Computed values

compound; space group; functional; result
YAgSe2; Cm; r²SCAN shifted to the HSE06 gap; "zero-frequency electronic refractive index 2.75; electronic part of the relative permittivity (ε_el) 7.57; n(589 nm) 3.06; Δn(λ → ∞) 0.144; optical birefringence at 589 nm 0.193; lowest photon energy with direct absorption coefficient α_dir ≥ 1 μm⁻¹ 2.51 eV"
Cu3In2(PO4)4; P2_1/c; r²SCAN shifted to the HSE06 gap; "zero-frequency electronic refractive index 1.72; electronic part of the relative permittivity (ε_el) 2.96; n(589 nm) 1.75; Δn(λ → ∞) 0.068; optical birefringence at 589 nm 0.077; Abbe number (ν_d) 37"
Fr2KNiF6; I4/mmm; r²SCAN+U shifted to the HSE06 gap; "zero-frequency electronic refractive index 1.59; electronic part of the relative permittivity (ε_el) 2.52; n(589 nm) 1.61; Δn(λ → ∞) 0.059; optical birefringence at 589 nm 0.067; Abbe number (ν_d) 45"
Cs2SrThSe4; P2/m; r²SCAN+rVV10 shifted to the HSE06 gap; "zero-frequency electronic refractive index 2.19; electronic part of the relative permittivity (ε_el) 4.81; n(589 nm) 2.32; Δn(λ → ∞) 0.084; optical birefringence at 589 nm 0.109; lowest photon energy with direct absorption coefficient α_dir ≥ 1 μm⁻¹ 3.30 eV"
RbLiZrSe3; P2_1/m; r²SCAN+rVV10 shifted to the HSE06 gap; "zero-frequency electronic refractive index 2.49; electronic part of the relative permittivity (ε_el) 6.18; n(589 nm) 3.03; Δn(λ → ∞) 0.301; optical birefringence at 589 nm 0.959; lowest photon energy with direct absorption coefficient α_dir ≥ 1 μm⁻¹ 2.00 eV"
Sr3Ga2P4; Pnnm; r²SCAN+rVV10 shifted to the HSE06 gap; "zero-frequency electronic refractive index 2.90; electronic part of the relative permittivity (ε_el) 8.43; n(589 nm) 3.26; Δn(λ → ∞) 0.146; optical birefringence at 589 nm 0.403; lowest photon energy with direct absorption coefficient α_dir ≥ 1 μm⁻¹ 1.46 eV"
Ag2PbSnCl6; R3; r²SCAN+rVV10 shifted to the HSE06 gap; "zero-frequency electronic refractive index 2.04; electronic part of the relative permittivity (ε_el) 4.16; n(589 nm) 2.11; Δn(λ → ∞) 0.062; optical birefringence at 589 nm 0.073; Abbe number (ν_d) 21"
Ho4O4(BO3)Cl; P2_1/c; r²SCAN shifted to the HSE06 gap; "zero-frequency electronic refractive index 1.87; electronic part of the relative permittivity (ε_el) 3.49; n(589 nm) 1.89; Δn(λ → ∞) 0.046; optical birefringence at 589 nm 0.049; Abbe number (ν_d) 53"